C₁₄H₁₂CuN₄O₄ (P2₁/c) by r2SCAN+rVV10 -> opposite-spin valence band edge below the VBM 0.62 eV, energy of the other spin channel's band edge above the conduction band minimum 1.25 eV
C4 Cl2 F6 N4 P1 S4 (C2/c) by r2SCAN+rVV10 -> opposite-spin valence band edge below the VBM 1.01 eV, energy of the other spin channel's band edge above the conduction band minimum 1.14 eV